Task: estimate the r2SCAN result for an O atom (bonded to 1 In and 2 Ga; 2.88 Å from the defect) at an O vacancy holding one H (charge -1; as H on metal; the missing O was bonded to 2 In and 1 Ga; nearest metals Ga at 1.7 Å, In at 1.8 Å, In at 2.2 Å, Ga at 3.3 Å and Zn at 3.5 Å) in amorphous InGaZnO4 (cooled at 3 K/ps) (remark: such values missed their lab check; a learned potential made the glass; it may ionize in a larger cell; metals trap two of the electrons, and in HSE06 such forms are almost never as stable as charge +1).
Answer: ¹⁷O QCC (C_Q) 4.50 MHz and asymmetry parameter η of the electric field gradient tensor 0.51